monoclinic HfO2(001) after fluorination, with 7.6 F atoms/nm² in bridge sites, C atom (in C2H5O; bonded to 2 H, O and C) of reacted Si(OEt)4 (split into C6H15O3Si (on Hf and O) and C2H5O (on Hf)), adsorbate coverage of 0.95 per nm² | PBEsol ΔSCF on r2SCAN+rVV10 geometries (remark: not checked against measurements; one of several forms of this termination; the surface is metastable, as it has a lower form; other products may be lower) | C 1s XPS binding-energy shift from gaseous TEOS C bonded to 2 H, O and C: -0.53 eV
hydroxylated α-Al2O3(0001) slab carrying 15.3 bridging OH groups per square nanometer of surface, C atom (in a molecule with no bond to the surface; bonded to 3 H and C; one of 2 alike) of intact adsorbed Ru(EtCp)2, adsorbate coverage of 0.73 per nm² | r2SCAN ΔSCF on r2SCAN+rVV10 geometries (remark: not checked against measurements) | core-level C 1s binding-energy shift (relative to C bonded to 3 H and C in gaseous Ru(EtCp)2): -0.97 eV | initial-state part of the C 1s shift (relative to C bonded to 3 H and C in gaseous Ru(EtCp)2): -0.12 eV | final-state (screening) part of the C 1s shift (relative to C bonded to 3 H and C in gaseous Ru(EtCp)2): -0.85 eV
clean Ir(111) surface, C atom (in C7H9; bonded to 3 C, and to Ir of the surface) of the adsorbed product of the step Ru(EtCp)2 → Ru(EtCp)* + EtCp*, adsorbate coverage of 0.98 per nm² | RPBE ΔSCF on r2SCAN+rVV10 geometries (remark: not checked against measurements; the product may have lower forms) | core-level C 1s binding-energy shift (relative to C bonded to 3 C and Ru in gaseous Ru(EtCp)2, after adding the adsorbate-free surface's work function): -0.17 eV
amorphous SiO2 surface at a coverage of 4.1 OH per nm², C atom (in a molecule with no bond to the surface; bonded to O and 2 C; one of 2 alike) of intact adsorbed acetylacetone (enol), adsorbate coverage of 0.69 per nm² | PBEsol ΔSCF on r2SCAN+rVV10 geometries (remark: not checked against measurements; one small patch, and a learned potential made the glass; the surface is metastable, as it has a lower form) | core-electron binding-energy shift of C 1s relative to C bonded to O and 2 C in Hacac vapour, C–O 1.25 Å, C–C 1.43 to 1.50 Å: 0.00 eV
pristine AlN(10-10), C atom (bonded to 2 H, C and Ga; one of 2 alike) of intact adsorbed GaEt3, adsorbate coverage of 1.08 per nm² | r2SCAN ΔSCF on r2SCAN+rVV10 geometries (remark: not checked against measurements; at best metastable, as a reacted form is lower) | ΔE_B(C 1s) vs. C bonded to 2 H, C and Ga in the free GaEt3 molecule: -0.64 eV | C 1s core-level binding energy shift, initial-state term, relative to C bonded to 2 H, C and Ga in triethylgallium vapor: 0.53 eV | final-state (screening) part of the C 1s shift (relative to C bonded to 2 H, C and Ga in gaseous GaEt3): -1.17 eV
H/Ru(0001) (1 ML, fcc hollow), C atom (in a molecule with no bond to the surface; bonded to 3 H and C; one of 2 alike) of intact adsorbed AlMe2(OiPr), adsorbate coverage of 0.99 per nm² | r2SCAN ΔSCF on r2SCAN+rVV10 geometries (remark: not checked against measurements; at best metastable, as a reacted form is lower) | core-level C 1s binding-energy shift (relative to C bonded to 3 H and C in gaseous AlMe2(OiPr), after adding the adsorbate-free surface's work function): -1.35 eV | initial-state part of the C 1s shift (relative to C bonded to 3 H and C in gaseous AlMe2(OiPr), after adding the adsorbate-free surface's work function): 0.19 eV | final-state (screening) part of the C 1s shift (relative to C bonded to 3 H and C in gaseous AlMe2(OiPr), after adding the adsorbate-free surface's work function): -1.54 eV
bare Ti(0001), C atom (in C6H5CoO; bonded to O and Co, and to 3 Ti of the surface) of the adsorbed product of the step CoCp(CO)2 → Co(C5H5)(CO)* + CO*, coverage 0.84 per nm² | r2SCAN ΔSCF on r2SCAN+rVV10 geometries (remark: not checked against measurements; the product may have lower forms) | vacuum-referenced C 1s binding-energy shift ΔE_b (adsorbate-free work function φ added) from C attached to O and Co in gaseous (η⁵-C₅H₅)Co(CO)₂: -4.33 eV | initial-state part of the C 1s shift (relative to C bonded to O and Co in gaseous CoCp(CO)2, after adding the adsorbate-free surface's work function): -0.67 eV | final-state (screening) part of the C 1s shift (relative to C bonded to O and Co in gaseous CoCp(CO)2, after adding the adsorbate-free surface's work function): -3.66 eV
clean Mo(110) surface, C atom (bonded to 3 H and Si; one of 3 alike) of intact adsorbed SiMe3(OMe), adsorbate coverage of 0.89 per nm² | r2SCAN ΔSCF on r2SCAN+rVV10 geometries (remark: not checked against measurements; the hole is probably overscreened in this small cell; a charge-transfer final state, so the main line may lie higher) | core-level C 1s binding-energy shift (relative to C bonded to 3 H and Si in gaseous SiMe3(OMe), after adding the adsorbate-free surface's work function): 0.24 eV